anatase (titanium dioxide), hydrogen-hydrogen pair (H(i)–H(i)), C2h, q = +2 by PBEsol at r²SCAN's lattice => bond length H-O (the 2nd shortest at the defect) 0.991 Å, distance H···O (to the nearest acceptor that the other of the defect's two H faces) 2.118 Å, bond length H-O (the shortest at the defect) 0.991 Å, distance H···O (to the nearest acceptor that one of the defect's two H faces) 2.118 Å
rhombohedral LaAlO3 (space group R-3c), interstitial H, charge +1, C1 symmetry by PBEsol at r²SCAN's lattice => bond length H-O (at the defect) 1.006 Å, distance H···O (to the nearest acceptor that the defect's H faces) 1.679 Å